With harmonic transition-state theory on rev-vdW-DF2, we obtain for CH3C(CH)NC(CH3)(O)O* dissociation to CH3C(CH)NC(CH3)O* + O* at the (111) surface of copper (remark: this method missed its lab check on barriers) a log10 of the forward rate constant in s⁻¹ (200 °C) of 11.1, a log10 of the forward rate constant in s⁻¹ (300 °C) of 11.4, a log10 of the forward rate constant in s⁻¹ (400 °C) of 11.7 and a log10 of the backward rate constant in s⁻¹ (300 °C, per site at unit coverages) of 4.8.
Calculations on the first transition state in the aqueous cleavage of the Si-N bond of SiH2(NH2)-NHSiH3 (a cluster model of hydrogen-rich nitride or polysilazane) by HF (3 further explicit waters, etchant at 1 mol/L, associative path; at this point: Si-F forms) with ωB97M-V/SMD//B3LYP-D4 yield a Si-N Wiberg bond order (bond to the leaving group) of 0.89, an intrinsic atomic orbital charge on the central Si of 1.26 e, an intrinsic atomic orbital charge on the leaving N of -1.17 e and a Si-F Wiberg bond order (forming bond) of 0.06.